First-principles data

LiAgPu$_{2}$Se$_{4}$ [P2/m, #10]
functional: r²SCAN
saturation magnetic polarisation J$_{s}$: 0.59 T

BaScSb [I4/mmm]
functional: r2SCAN+rVV10
saturation magnetic polarisation J$_{s}$: 0.11 T
P(E$_{F}$): 67 %

Y5RuSi2 [Pbam]
functional: r²SCAN
saturation magnetic polarisation J$_{s}$: 0.022 T
P(E$_{F}$): 16 %

C$_{10}$H$_{24}$CuN$_{4}$O$_{14}$ [P$\bar{1}$, #2]
functional: r2SCAN+rVV10
saturation magnetic polarisation J$_{s}$: 0.026 T

Mn$_{6}$CoRu [Cmmm, #65]
functional: r²SCAN
saturation magnetic polarisation J$_{s}$: 0.96 T
P(E$_{F}$): -3 %

Li$_{4}$Sc$_{3}$PuS$_{8}$ [R$\bar{3}$m, #166]
functional: r²SCAN
saturation magnetic polarisation J$_{s}$: 0.19 T

Fe$_{2}$Co [Cmmm, #65]
functional: r²SCAN
saturation magnetic polarisation J$_{s}$: 2.46 T
P(E$_{F}$): -32 %
observed: Fe2Co (phase not stated): saturation magnetisation 2.43 T (298 K, saturation induction, approximate composition)

Ni$_{2}$Ir [Cm, #8]
functional: r²SCAN
saturation magnetic polarisation J$_{s}$: 0.73 T
P(E$_{F}$): -59 %